Computed values

[HSE06] orthorhombic Rh5Ti (space group #65), Mn dopant on a Ti site (MnTi), site fraction 1/6: substitution energy E_sub = 2.09 eV
[HSE06] Pd2TlSe3 (space group P-3m1), Ir substituting for Pd (6-fold site), 1 in 12 (remark: doubtful: it includes the strain energy of another functional's geometry): substitution energy E_sub = 0.36 eV
[LDA] rhombohedral Au5Sn (space group #155), In dopant on an Au site (InAu) (next to 10 Au and 2 Sn), site fraction 1/20 (remark: doubtful: it includes the strain energy of another functional's geometry): substitution energy E_sub = -0.35 eV
[rev-vdW-DF2] trigonal O9ScSr3Ta2 (space group #164), Ba dopant on a Sr site (BaSr) (site 2 of 2), site fraction 1/6 (remark: doubtful: it includes the strain energy of another functional's geometry): substitution energy E_sub = 0.03 eV
[PBEsol] triclinic Ag2SeTe2 (space group #2), S dopant on a Te site (STe), site fraction 1/14: substitution energy E_sub = -0.10 eV
[PET-OMat-S (machine-learned potential)] w-indium mononitride, Co dopant on an In site (CoIn), site fraction 1/18: substitution energy E_sub = 1.92 eV
[r²SCAN+D3(BJ)] Sn2S3Te (space group P3m1), Sb substituting for Te, 1 in 4: substitution energy E_sub = 0.61 eV
[r²SCAN+SOC] cubic InNb6Ru (space group #200), Au dopant on a Ru site (AuRu), site fraction 1/4: substitution energy E_sub = 0.35 eV